| Crystal | Symmetry | System | Functional | Result |
|---|---|---|---|---|
| Sr-Au-Ag-Zn compound SrAu₂AgZn₂ | P3̄m1 | (112̄0) surface plane, 4.5 Å thick layer | DFT (r2SCAN) | avg. NN distance r_NN 2.745 Å; slab thickness d between the centres of the outermost atoms 2.546 Å; minimum distance between any two atoms 2.609 Å |
| TiCl2 | R3m | sheet, 3 layers | r2SCAN+D3(BJ) | avg. NN distance r_NN 2.451 Å; thickness excluding van der Waals radii 15.64 Å; average interlayer distance d 6.238 Å |